DFT results

Formula	Case	Theory	Remark	Shortest Ir-Ir bond distance [Å]	Largest bonded Ir–Ir distance [Å]	Length of the Ir-Si bond to the adsorbed species [Å]
bare Ir(111)	surface Ir atom (bonded to 9 Ir, and to Si of the adsorbate; 0.1 Å above the adsorbate-free surface's top heavy atom) beside reacted SiH2(NHtBu)2 (split into C8H20N2Si (on Ir) and 2 × H (on Ir)), coverage 0.63 per nm²	r2SCAN+rVV10	other products may be lower	2.68	2.79	2.32